First-principles data

WSe2 (P-6m2) by r2SCAN+rVV10 shifted to the HSE06 gap => direct absorption coefficient at 589 nm 10 per μm
CuClF4 (P2/c) by r2SCAN+rVV10 shifted to the HSE06 gap => direct absorption coefficient at 589 nm 12 per μm
Sr3Mn2TaO9 (P-3m1) by r2SCAN+U shifted to the HSE06 gap => direct absorption coefficient at 589 nm 27 per μm
Rb2TiI4Br2 (C2/m) by r2SCAN+rVV10 shifted to the HSE06 gap => direct absorption coefficient at 589 nm 5.2 per μm, ideal solar cell efficiency for a 0.5 μm thick absorber with direct absorption only 22.0 %
AgTcO4Br (C2/m) by r2SCAN shifted to the HSE06 gap => direct absorption coefficient at 589 nm 60 per μm
KAg2MnCl8 (P-1) by r2SCAN+U+rVV10 shifted to the HSE06 gap => direct absorption coefficient at 589 nm 29 per μm
K2NaMnCl6 (I4/m) by r2SCAN+U+rVV10 shifted to the HSE06 gap => direct absorption coefficient at 589 nm 8.0 per μm
C40H34N4 (P-1) by r2SCAN+rVV10 shifted to the HSE06 gap => direct absorption coefficient at 589 nm 8.4 per μm
Pd(AsF6)Br (P1) by r2SCAN+rVV10 shifted to the HSE06 gap => direct absorption coefficient at 589 nm 33 per μm
C14H11N3S2 (P-1) by r2SCAN+rVV10 shifted to the HSE06 gap => direct absorption coefficient at 589 nm 37 per μm
CaYV2O6 (Pc) by r2SCAN+U shifted to the HSE06 gap => direct absorption coefficient at 589 nm 17 per μm
Cs2Pb2TeS2 (C2/m) by r2SCAN shifted to the HSE06 gap + spin-orbit coupling => direct absorption coefficient at 589 nm 23 per μm
CsBeAuS2 (Cmme) by r2SCAN+rVV10 shifted to the HSE06 gap => direct absorption coefficient at 589 nm 3.1 per μm
Na3Np2TiS6 (C2/m) by r2SCAN shifted to the HSE06 gap => direct absorption coefficient at 589 nm 11 per μm
C12H14BiBr5N2 (P21) by r2SCAN shifted to the HSE06 gap + spin-orbit coupling => direct absorption coefficient at 589 nm 8.1 per μm
K2IrBr4F2 (C2/m) by r2SCAN+rVV10 shifted to the HSE06 gap => direct absorption coefficient at 589 nm 3.4 per μm